* SO2 adsorbed at the bare (100) facet of TiN, associative (non-dissociative) adsorption at 0.86 nm⁻²: vdW-DF2 shortest bond from adsorbate O to surface Ti 2.04 Å